{"compound": "KGaSnSe4", "space_group": "No. 3", "method": "DFT (r2SCAN)", "formation energy [eV atom⁻¹]": -0.79}
{"compound": "Cs2MgRu(CN)6", "space_group": "No. 225", "method": "DFT (r2SCAN)", "clamped-ion dielectric permittivity ε(∞)": 2.85}
{"compound": "BeThN2", "space_group": "No. 166", "method": "DFT (r2SCAN)", "volumetric mass density [g cm⁻³]": 6.80, "energy above the convex hull of competing phases [meV per atom]": 110, "cohesive energy of the solid [eV atom⁻¹]": 6.30, "expt.": "BeThN2 (hexagonal): density 9.464 g/cm³ (X-ray density)"}
{"compound": "Cs2CaThO4", "space_group": "No. 58", "method": "DFT (r2SCAN)", "volumetric mass density [g cm⁻³]": 6.29, "energy above the convex hull of competing phases [meV per atom]": 22, "cohesive energy of the solid [eV atom⁻¹]": 5.40}
{"compound": "LiCu2IO6", "space_group": "C2/m", "method": "DFT (r2SCAN)", "volume [Å³ per atom]": 12.9}
{"compound": "MgMnNiGa", "space_group": "No. 216", "method": "DFT (r2SCAN)", "volume [Å³ per atom]": 14.1}
{"compound": "NaBa2IrO6", "space_group": "No. 225", "method": "DFT (r2SCAN)", "volumetric mass density [g cm⁻³]": 6.86, "cohesive energy of the solid [eV atom⁻¹]": 4.91, "total density of states (TDOS) at EF [per eV per atom]": 0.585}
{"compound": "Cs2Sn2S5", "space_group": "No. 5", "method": "r²SCAN+rVV10", "integrated molar absorption coefficient of the strongest IR line [km/mol per formula unit]": 452, "total IR intensity per unit volume [km/mol per Å³]": 7.80, "fraction of the total IR intensity in the strongest line [%]": 21, "maximum zone-center phonon frequency without the nonanalytic correction [1/cm]": 401}
{"compound": "VCoB", "space_group": "Pnma", "method": "DFT (r2SCAN)", "shear modulus of elasticity [GPa]": 160, "modulus of elasticity [GPa]": 404}
{"compound": "LiZnSb", "space_group": "F-43m", "method": "DFT-PBE", "magnetic moment [μ_B/atom]": 0.00}
{"compound": "EuSO4", "space_group": "No. 88", "method": "PBE0", "bandgap calculated with the PBE0 hybrid functional [eV]": 5.06}
{"compound": "Li2BeF4", "space_group": "Fd-3m", "method": "DFT-PBE", "shear modulus of elasticity [GPa]": 46, "modulus of elasticity [GPa]": 114}
{"compound": "Mg3Sc2Si3O12", "space_group": "No. 122", "method": "DD-r²SCANH", "bandgap difference (lowest direct − fundamental, DD-r2SCANH) [eV]": 0.20}
{"compound": "B19 TiPt", "method": "DFT (r2SCAN)", "formation energy [eV atom⁻¹]": -1.00}
{"compound": "CsK2Sc(PO4)2", "space_group": "No. 164", "method": "DD-r²SCANH with spin-orbit coupling", "bandgap difference (lowest direct − fundamental, DD-r2SCANH) [eV]": 0.16}
{"compound": "ThCr2Si2-type BaNi2As2", "method": "DFT (r2SCAN)", "formation energy [eV atom⁻¹]": -0.75}
{"compound": "HgTa3Te6", "space_group": "No. 164", "method": "r²SCAN+rVV10", "formation energy [eV atom⁻¹]": -0.33}
{"compound": "LuHO", "space_group": "P4/nmm", "method": "r²SCAN+rVV10", "magnetic moment [μ_B/atom]": 0.00}
{"compound": "Li2CuTiO4", "space_group": "No. 119", "method": "DFT (r2SCAN)", "volumetric mass density [g cm⁻³]": 4.40, "energy above the convex hull of competing phases [meV per atom]": 81, "cohesive energy of the solid [eV atom⁻¹]": 5.15}
{"compound": "YPdAgGe2", "space_group": "No. 119", "method": "DFT (r2SCAN)", "formation energy [eV atom⁻¹]": -0.61}
{"compound": "BaCo2(PO4)2·H2O", "space_group": "No. 5", "method": "DFT (r2SCAN)", "volume [Å³ per atom]": 11.7}
{"compound": "Mg2Au3Ga", "space_group": "P-3m1", "method": "DFT-PBE", "magnetic moment [μ_B/atom]": 0.00}
{"compound": "Be2CoO3", "space_group": "No. 36", "system": "double counting: following, kelvin: 600", "method": "PBEsol+DMFT at 600 K, paramagnetic", "DMFT band gap in the paramagnetic phase [eV]": 5.3, "largest PM-state long-lived site magnetic moment along one axis calculated with DMFT [μ_B]": 2.9, "largest instantaneous local magnetic moment along one axis from DMFT [μ_B]": 2.89}
{"compound": "LuScPt2In", "space_group": "No. 127", "method": "DFT (r2SCAN)", "volumetric mass density [g cm⁻³]": 12.09, "energy above the convex hull of competing phases [meV per atom]": 19, "cohesive energy of the solid [eV atom⁻¹]": 5.58, "total density of states (TDOS) at EF [per eV per atom]": 0.55}